rhombohedral Sb [R-3m], +1.5% uniaxial strain along [0001]; PBE+SOC (remark: doubtful: the k-mesh, or the interpolation on it, may be too coarse); DOS within ~0.2 eV of EF: 0.067 states/eV per atom
Cu2Al3 [P-3m1, #164]; r²SCAN; DOS within ~0.2 eV of EF: 0.214 states/eV per atom